Computed values

compound  symmetry  system  method  remark  result
clean (010) face of orthorhombic NiSi (Pnma, shortest axis b)  -  F atom (bonded to Si of the surface) of reacted MoF6 (split into F4Mo (on Ni and Si) and 2 × F (on Si)), surface coverage 0.89 nm⁻²  r2SCAN ΔSCF on r2SCAN+rVV10 geometries  its lab check passed, but had no case like this; the thin slab distorts; the surface is metastable, as it has a lower form; other products may be lower  F 1s binding energy (referenced to the Fermi level, calibrated to one measured line) 685.01 eV
theta-aluminum oxide  C2/m  V_Al, energetically preferred configuration in each charge state  DD-r2SCAN  not checked against measurements  (-/2-) double acceptor level above the valence band 3.17 eV; pressure coefficient of the energy separation from the VBM up to the (-1/-2) level 5 meV/GPa; pressure derivative of the (-1/-2) level depth below the conduction-band minimum 40 meV/GPa
sp²-bonded a-BN with one extra Ru atom  -  charge state 0, averaged over the lowest-energy site in each cell  r2SCAN+rVV10 on r2SCAN geometries  not checked against measurements; the glass is a bond-switching model; the glass settled further in some cells  solution energy relative to bulk Ru 2.33 eV; formation energy with μ_Ru set to the energy of an isolated Ru atom -4.34 eV
amorphous HfO2 with 6.7×10¹⁴ OH/cm²  -  reaction Si(nBu)(OH)3 → Si(nBu)(OH)2* + OH* (Si(nBu)(OH)3 = butyltrihydroxysilane), 1.19 nm² surface unit cell  r2SCAN+rVV10  one patch of a glass that a learned potential made; other bonds change too  r(Si–O) for the bond formed, product structure 1.70 Å; r(O–Hf) for the bond formed, product structure 2.11 Å
Mo on Ti's site in amorphous TiN  -  mean over sites  r2SCAN  not checked against measurements; a learned potential made the glass; sites were chosen for an easy hop of the host's atom  vacancy binding energy, E_b, with a neighbouring Ti vacancy (positive if attractive) -0.06 eV
amorphous SiO2 with 4.1 OH per nm²  -  band of the Si-O stretch of OH bonded to Si (mixed with the motion of the slab's own bonds; 2 modes per cell) at the reacting site after the step O-H* + O-SiMe2(NMe2)* → (O)2SiMe2* + HNMe2 (earlier: SiMe2(NMe2)2 binds at O-H and loses NMe2 as HNMe2), 1.5 nm² cell  PBEsol  not checked against measurements; one small patch, and a learned potential made the glass; the product may have lower forms; rough, from few k-points  absolute IR intensity A per cell (E ∥ surface, both directions summed) 300 km/mol
gas-phase ion-pair formation e⁻ + V(O)Me3 → VMe3⁺ (rearranged) + O⁻ + e⁻  -  -  PBE0-D3(BJ)//ωB97X-D3(BJ)  not checked against measurements  thermochemical threshold at 0 K 11.44 eV
wurtzite-type CoO(0001) surface with a bridging OH coverage of 5.7 nm⁻² (model of the native oxide of Co)  -  reaction HfCl4 → HfCl4* (between the inhibitors) at a full inhibitor layer of aniline (bound by aniline + OH* → C6H6N* + H2O; 3.6 per nm²), in-plane cell area 1.40 nm², pressure of the gas 10 Pa  transition-state theory on r2SCAN+rVV10  not checked against measurements; a lower path may exist; from a constrained structure, not a true saddle; the top may be a constrained point on the way into the layer; with estimated vibrations  log10 of the prefactor of the reaction from the adsorbed state in s⁻¹ at 250 °C 13.5; log10 of the rate constant from the adsorbed state in s⁻¹ at 250 °C -4.4
Rh + I system (two neutral atoms in free space)  -  Φ = V/V_C, with V_C the bare-nucleus Coulomb repulsion, lowest electronic state found  scalar-relativistic r2SCAN  not checked against measurements  screening function of the repulsive pair potential at 0.8 Å 0.0154; screening function of the repulsive pair potential at 0.9 Å 0.0109; screening function of the repulsive pair potential at 1 Å 0.00782; screening function of the repulsive pair potential at 1.1 Å 0.00554; screening function of the repulsive pair potential at 1.2 Å 0.00388; screening function of the repulsive pair potential at 1.3 Å 0.00269
SiF3I adsorbed on Ru/Si-terminated CsCl-type RuSi(110)  -  -  r2SCAN+rVV10//rev-vdW-DF2  the same calculation in rev-vdW-DF2 missed its lab check  E_ads (negative if bound) -0.61 eV; reaction energy of formation from gaseous HF, SiH4, HI and H2 -5.34 eV
adsorbed H atom on H-precovered Mo(110), precoverage 4.6 × 10¹⁴ cm⁻²  -  1.75 nm² surface supercell  optB88-vdW//rev-vdW-DF2  the same calculation in rev-vdW-DF2 missed its lab check on clean surfaces; the clean surface's cell may differ in width  weakening of adsorption relative to the clean surface (positive if weaker) -0.03 eV
PbPd2La2  P4/mbm  structure optimized with r2SCAN  r2SCAN + SOC + Boltzmann transport with a constant relaxation time  the same calculation in r2SCAN missed its lab check on Hall coefficients for a constant mean free path; the mean Hall coefficient's sign depends on the scattering that is assumed  ordinary R_H (B ∥ a, B → 0, 295 K) 1.73 ×10⁻¹⁰ m³/C; R_H (ordinary, B → 0, B ∥ c, T = 295 K, negative if electron-like) -1.10 ×10⁻¹⁰ m³/C; ordinary Hall coefficient R_0 in the weak-field limit at 295 K, averaged over directions (negative for electron-like carriers) 0.789 ×10⁻¹⁰ m³/C
gaseous TaHF  -  name: fluorohydridotantalum  ωB97M-V//ωB97X-D3(BJ)  a ground state's spin is unsure  Ta 5d character of the vertically ionized orbital 84 %; Ta 6s character of the vertically ionized orbital 7 %; hole-orbital weight outside the occupied free-atom shells (vertical ionization) 6 %; RMS radius of the orbital vacated by vertical ionization 1.4 Å
vacuum-separated ZrO2 (110) slab containing 5 cation layers and constructed from the monoclinic structure (space group P21/c)  -  unpassivated  r2SCAN+rVV10  not checked against measurements  ECN of cation layer 1 from the higher-vacuum-level face 4.5; ECN of cation layer 2 from the higher-vacuum-level face 6.7; ECN of cation layer 3 from the higher-vacuum-level face 6.7; ECN of cation layer 4 from the higher-vacuum-level face 6.4; ECN of cation layer 5 from the higher-vacuum-level face 5.3
reaction HCl* + O* → OH* + Cl* on Al-terminated θ-CuAl2(001)  -  -  optB88-vdW//rev-vdW-DF2  not checked against measurements  ΔE_rxn (species adsorbed separately) -0.76 eV
amorphous Si3N4 surface with 4.3 NH2 nm⁻² and 4.3 NH nm⁻²  -  MoOF4 adsorbed on a full inhibitor layer of acetylacetone (enol) (bound by Hacac + NH2* → C5H7O2* + NH3; 3.4 per nm²), less one molecule per cell,, 1.16 nm² surface unit cell  rev-vdW-DF2//r2SCAN+rVV10  not checked against measurements; one patch of a glass that a learned potential made; the slab has a lower form  energy of molecular adsorption, with negative values meaning bound -1.07 eV